DFT results

gas-phase reaction Co(C2H4)(CO)2(NO) → Co(C2H4)(CO)(NO) + CO by a collision-limit estimate on r²SCAN-D4//PBE0-D3(BJ) (remark: not checked against measurements; the functionals disagree widely; the program warned about an electronic state) -> upper bound on log10(k∞/s⁻¹) at 200 °C 1.9, upper bound on log10(k∞/s⁻¹) at 300 °C 4.7, upper bound on log10(k∞/s⁻¹) at 400 °C 6.6
OH-terminated amorphous Al2O3 (7.2 OH nm⁻²), inhibitor layer of methoxytrimethylsilane (bound by SiMe3(OMe) + H* → SiC3H9* + CH4O), 1.11 nm² supercell, coverage of 0.9 molecules/nm² by r²SCAN+rVV10 (remark: one patch of a glass that a learned potential made; sensitive to the site; the slab has a lower form; this layer may not form) -> mean surface-adsorbate Si-O bond length 1.62 Å, average Bader charge on each molecule's largest adsorbed fragment 0.82 e, change in cell dipole moment relative to the uninhibited surface, positive with the positive end outward -0.11 e Å
gas-phase dissociative electron attachment e⁻ + TaF5(OMe2) → TaF5⁻ + Me2O by B2GP-PLYP-D3(BJ)//ωB97X-D3(BJ) (remark: not checked against measurements) -> 0 K thermochemical limit for the reaction 0.09 eV
RuAl-on-RuAl(100) thermal ALD (Al-terminated starting surface, Ru3(CO)12 pulse then Al(C2H5)3 pulse), doses: 10 Pa for 2 s then 100 Pa for 10 s, with 5 s purges by a mean-field microkinetic model on r²SCAN+rVV10//rev-vdW-DF2 (worse than guessing on published processes) (remark: this model missed its lab check; growth from the precursor alone may be false; the model has no sink for the precursor's carbon, so any that stays limits growth; no growth of RuAl, with solid Al2O3 favoured; that may be false, as this functional puts deposition too far uphill; the co-reactant alone keeps depositing its own metal) -> net Al growth per cycle at 400 °C 0.00 atoms/nm², net Ru growth per cycle at 400 °C 0.00 atoms/nm²
thermal ALD of Ru on Ru(0001) using Ru(MeCp)2 followed by O3, doses: 10 Pa for 2 s then 100 Pa for 10 s, with 5 s purges by a mean-field microkinetic model on optB88-vdW//rev-vdW-DF2 (worse than guessing on published processes) (remark: this model missed its lab check; the model has no sink for the precursor's carbon, so any that stays limits growth; no sign that the precursor is stable) -> high-temperature end of the ALD window for a scan from 50 to 400 °C 400 °C
gold in Fm-3m, No. 225, freestanding 0.71-nm-thick (111)-oriented thin film, thickness 3 ML, temperature 300 K, current direction [10-1] by r²SCAN (remark: not checked against measurements) -> G_ball/W 8.92 G₀/nm, conductance per unit cross-section in the ballistic limit 0.967 ×10¹⁵ S/m², ballistic conductance per area normalized to the bulk value 1.07, bulk-normalized conductivity (CRTA, same τ as bulk) 1.06
NO on the (001) face of fluorinated monoclinic HfO2 with 7.6 bridging F/nm², not dissociated, surface concentration 0.95E14 cm-2 by rev-vdW-DF2//r²SCAN+rVV10 (remark: not checked against measurements; one of several forms of this termination; the surface is metastable, as it has a lower form) -> E_ads (negative for stable adsorption) -0.52 eV
gas-phase abstraction Si(CH3)3(N(CH3)2) + H → Si(CH3)3(N(CH2)(CH3)) + H2 by transition-state theory with Eckart tunneling on ωB97M-V//ωB97X-D3(BJ) -> decadic logarithm of the fraction of reactive collisions in the infinite-pressure limit at 100 °C -3.7, decadic logarithm of the fraction of reactive collisions in the infinite-pressure limit at 200 °C -3.4, decadic logarithm of the fraction of reactive collisions in the infinite-pressure limit at 300 °C -3.2, decadic logarithm of the fraction of reactive collisions in the infinite-pressure limit at 400 °C -3.0
gallium nitride, N self-interstitial, charge +2, spin 1/2, about C1 symmetry, nucleus: Ga with 4 N at 1.91 to 1.96 Å, 4.64 Å from the atom with the most spin by r²SCAN on HSE06 geometries (remark: the isotropic part lacks core polarization; in a test radical the isotropic part was over 25% off the all-electron value) -> isotropic hf interaction constant a of ⁶⁹Ga 13.7 MHz, Ga-69 dipolar hyperfine constant A_dip (A∥ = A_iso + 2A_dip) 1.60 MHz
reactant complex of the gas-phase protolysis Ni(tmeda)Cl2 + CH3OH → Ni(tmeda)(CH3O)Cl + HCl, triplet; tmeda: tetramethylethylenediamine by PBE0-D3(BJ)//ωB97X-D3(BJ) (remark: not checked against measurements) -> ΔH(298 K) relative to separated reactants -52.6 kJ mol⁻¹
diffusion of the Si vacancy along the coincidence interface of Pnma NiSi(010) with Ta-terminated WC-type TaN(0001), domain-matched at 5:19 surface unit cells, 7.4° twist, TaN carrying strains of 3.5% and -3% by RPBE (remark: the same calculation in r2SCAN missed its lab check; an idealized interface) -> defect segregation energy with respect to bulk NiSi (negative = bound) -0.76 eV
C in Fd-3m, Cl on C's site, charge -2, spin 1/2, about Cs symmetry, nucleus: Cl with 3 C at 1.73 to 2.06 Å, part of the defect, 2.06 Å from the atom with the most spin by DD-PBE0 on HSE06 geometries (remark: the isotropic part lacks core polarization) -> ³⁵Cl isotropic hyperfine coupling constant 271 MHz, b(³⁵Cl) (with A∥ = a + 2b) 36.3 MHz